Formula; Case; Theory; Remark; ¹¹⁵In C_Q [MHz]
underdense amorphous InGaZnO4 of density 5.24 g/cm³; "In atom (bonded to 5 O; 3.75 Å from the defect) at an O vacancy (charge 0; the missing O was bonded to 1 Ga and 3 Zn; nearest metals Ga at 1.6 Å, Zn at 1.7 Å, Zn at 2.5 Å, Zn at 2.6 Å and Zn at 3.7 Å)"; HSE06 on r²SCAN geometries; "such values missed their lab check, which had only other elements; a learned potential made the glass"; 199